DFT results

BEEF-vdW gives YCu₃Ge₂ (space group Pmmn, No. 59) (compare: mixture) a spread of the energy above the mixture of its competing phases of 5 meV per atom and a share of the ensemble in which it lies below the mixture of its competing phases of 0.00 %.

the learned potential PET-MAD, at its own relaxed structure and not DFT's predicts that Ag₅Al₂B₃O₁₀ (space group C2, No. 5) has a volume in a learned potential, at its own relaxed structure of 11.38 Å³ per atom, a formation energy in a learned potential, at its own relaxed structures of -1.790 eV per atom and an energy above rivals in a learned potential, at its own relaxed structures of 97 meV per atom.

r²SCAN+rVV10 gives Mg2Cr2S5 (space group P-6m2) a magnetic moment of 0.00 μB/atom.

r2SCAN predicts that ordered Mg₀.₂₅Zn₀.₇₅O (space group I-42m, No. 121) has a magnetic moment of 0.00 μB/atom.

r²SCAN+rVV10 predicts that LiZrON (space group Cmcm, No. 63) has a volume of 11.3 Å³/atom.

r²SCAN+rVV10 gives Sr₃(AsO₄)₂ (space group R-3m, No. 166) a density of 5.04 g/cm³, an energy above competing phases of -174 meV/atom and a cohesive energy of 5.26 eV/atom.

r2SCAN gives Cs₅Se₂I (space group I4/mcm, No. 140) a volume of 48.6 Å³/atom.

r²SCAN+U gives La₃TiO₆ (space group Cmc2₁, No. 36) a gain of a spin spiral over the lowest collinear order of 0.0 meV per magnetic atom, an angle from collinear of the spiral's nearest spins that turn of 0.00 ° and a twist of the spin spiral of 0 ° per nm.

r2SCAN predicts that HfWO₄ (space group P-1, No. 2) (NSP calculation) has a density of 10.20 g/cm³ and a cohesive energy of 7.12 eV/atom.

r2SCAN predicts that BiRuTcO6 (space group P312) has a calculated band gap of 0.78 eV.

r²SCAN+rVV10 predicts that Y₂ZnNiSe₅ (space group R3m, No. 160) has a largest atomic moment of 0.88 μB, a magnetisation of 0.01 T and a size of the spin polarisation at Fermi level of 6 %.

r2SCAN predicts that FeGe₄As (space group P3m1, No. 156) has a density of 5.16 g/cm³, an energy above competing phases of 181 meV/atom, a cohesive energy of 3.70 eV/atom and a states at Fermi level of 0.05 per eV per atom.

r2SCAN predicts that Fe₃Cu₅ (space group I4/mmm, No. 139) has a formation energy of 0.17 eV/atom.

LAK gives ordered SrMg₁.₅Zn₀.₅P₂ (space group P-3m1, No. 164) a magnetic moment of 0.00 μB/atom.

r²SCAN+rVV10 predicts that Cr₂InAs₃ (space group R3m, No. 160) has a volume of 20.1 Å³/atom.

r²SCAN+U gives LaCo₂F₇ (space group P2₁/c, No. 14) a largest atomic moment of 2.63 μB, a magnetisation of 0.00 T and a lead of parallel spins over the best other order of -4 meV per magnetic atom.

r2SCAN predicts that CaZn₃O₄ (space group Cm, No. 8) has a shear modulus of 26 GPa and a Young's modulus of 74 GPa.

r²SCAN+rVV10 gives the (210) face of CO (space group Pnma, No. 62) a surface energy of 0.05 J/m2.

r²SCAN+rVV10 predicts that SbBr₂Cl₉ (space group P-1, No. 2) has a shear modulus of 5 GPa and a Young's modulus of 13 GPa.

r²SCAN+rVV10 predicts that the (011) face of LiGaI₄ (space group P2₁/c, No. 14) has a surface energy of 0.12 J/m2.

r2SCAN predicts that ZnPdScF₇ (space group P1, No. 1) has a volume of 13.1 Å³/atom.

r2SCAN gives Ta₃W (space group P4/mmm, No. 123) a shear modulus of 64 GPa and a Young's modulus of 176 GPa.

r2SCAN gives ScTi₂CN₂ (space group Immm, No. 71) a shear modulus of 199 GPa and a Young's modulus of 474 GPa.

As measured, Bi2O3 (P21/c) has a cohesive energy of 3.61 eV per atom (heats of formation). As measured, Bi2O3 (bismite, P21/c) has a density of 9 g/cm³. r2SCAN predicts that Bi₂O₃ (space group R3, No. 146) has a density of 8.08 g/cm³, an energy above competing phases of 78 meV/atom and a cohesive energy of 3.82 eV/atom.